Simulation summary

| Crystal | Space group | Functional | Largest harvesting figure [GPa] |
|---|---|---|---|
| C4H8ClLiO2 | P212121 | r2SCAN+rVV10 and r2SCAN | 0 |
| C8H4O4Sn | C2 | r2SCAN+rVV10 and r2SCAN | 0.87 |
| SrNiF4 | Cmc21 | r2SCAN+U and HSE06 | 25.0 |
| Ba2SiSe5 | Cm | r2SCAN+rVV10 and r2SCAN | 4.7 |